Simulation summary

diamond cubic Si (space group No. 227), complex formed by Pt on a lattice site and an O interstitial, charge -1, spin 1/2, about Cs symmetry, nucleus: Si with 4 Si at 2.36 to 2.37 Å, 5.92 Å from the atom with the most spin, mean of 2 alike | PBEsol on HSE06 geometries (remark: not a gapped ground state in this method; sensitive to the k-mesh) | net spin on the atom (in its Voronoi cell) 0.023 electrons
baddeleyite-type HfO2, Ru interstitial, charge -1, spin 1/2, about C1 symmetry, nucleus: Hf with 7 O at 2.06 to 2.32 Å and 1 Ru at 2.68 Å, 2.68 Å from the atom with the most spin | HSE06 hybrid DFT (remark: this charge is never the stable one) | net spin on the atom (in its Voronoi cell) 0.015 electrons | net p spin on the atom (in its PAW sphere) 0.001 electrons | net d spin on the atom (in its PAW sphere) 0.008 electrons
4H-SiC, complex formed by substitutional Al on the Si site and a H interstitial, 4H polytype, charge -1, spin 1/2, on the quasi-cubic site of Si, about Cs symmetry, nucleus: Si with 4 C at 1.87 to 1.91 Å and 1 H at 1.94 Å, 1.94 Å from the atom with the most spin, mean of 2 alike | HSE06 hybrid DFT (remark: this charge is never the stable one) | net spin on the atom (in its Voronoi cell) 0.015 electrons | net s spin on the atom (in its PAW sphere) 0.003 electrons | net p spin on the atom (in its PAW sphere) -0.004 electrons | net d spin on the atom (in its PAW sphere) 0.013 electrons
α-quartz SiO2, complex formed by substitutional Mg on the Si site and substitutional N on the O site, charge -1, spin 1, about C1 symmetry, nucleus: Si with 3 O at 1.60 Å and 1 N at 1.76 Å, 1.76 Å from the atom with the most spin | HSE06 hybrid DFT | net spin on the atom (in its Voronoi cell) 0.022 electrons | net s spin on the atom (in its PAW sphere) -0.007 electrons | net p spin on the atom (in its PAW sphere) -0.010 electrons | net d spin on the atom (in its PAW sphere) 0.013 electrons
beta-Si3N4, complex formed by substitutional P on the Si site and substitutional P on the Si site, charge +1, spin 1/2, about C1 symmetry, nucleus: Si with 4 N at 1.72 to 1.75 Å, 5.99 Å from the atom with the most spin | DD-PBE0 on HSE06 geometries (remark: this charge is never the stable one) | net spin on the atom (in its Voronoi cell) 0.008 electrons